Calculated properties

| compound | symmetry | case | method | remark | isotropic hyperfine parameter a for zirconium-91 [MHz] |
|---|---|---|---|---|---|
| monoclinic ZrO2 | P21/c | Ta on Zr's site next to a vacancy of O, charge 0, spin 1/2, on the O site with 4 Zr at a mean 2.21 Å, about C1 symmetry, nucleus: Zr with 6 O at 2.04 to 2.31 Å, 3.32 Å from the atom with the most spin | r2SCAN on HSE06 geometries | hardly checked against measurements for such a metal; the isotropic part is numerically unsure by about 3 MHz; the isotropic part lacks core polarization; in a test radical the isotropic part was over 25% off the all-electron value | 8.73 |
| HZO | Pc | Mn dopant on a Hf site, polar orthorhombic phase, Hf and Zr in alternate (001) planes, charge +1, spin 2, about C1 symmetry, nucleus: Zr with 7 O at 2.02 to 2.33 Å, 3.28 Å from the atom with the most spin | r2SCAN on HSE06 geometries | hardly checked against measurements for such a metal; a state with opposed spins is lower; the ground state is unsure; the isotropic part is numerically unsure by about 3 MHz; the isotropic part lacks core polarization; in a test radical the isotropic part was over 25% off the all-electron value | -3.35 |
| monoclinic hafnium oxide | - | pair made of an In dopant on a Hf site and a Zr dopant on a Hf site, charge +1, spin 1, about C1 symmetry, nucleus: Zr with 7 O at 2.04 to 2.22 Å, part of the defect, 2.15 Å from the atom with the most spin | PBEsol on HSE06 geometries | the isotropic part is numerically unsure by about 3 MHz; the isotropic part lacks core polarization | 3.77 |